A defect pair of N-site As and a N-site vacancy in wurtzite GaN (space group P6_3mc) (spin-polarized, total moment 0 μB at charge state +3 and 1 μB at charge state +2, not the lowest-energy structure but a metastable one at charge state +2) was studied in DD-r2SCAN (remark: one charge is never the lowest (negative U)), where its configuration coordinate displacement ΔQ for the +3/+2 transition equals 4.18 amu^½ Å and its max. atomic displacement, +3/+2 equals 0.29 angstrom.

Within HISS, Ga-site Ti in β-Ga2O3 (space group C2/m) (Ga site with 6 O ligands, mean bond length 2.00 Å, net spin moment 0 μB when the charge is +1 and 1 μB when it is 0) is found to have a configuration coordinate displacement ΔQ for the +1/0 transition of 1.58 amu^½ Å and a max. atomic displacement, +1/0 of 0.13 angstrom.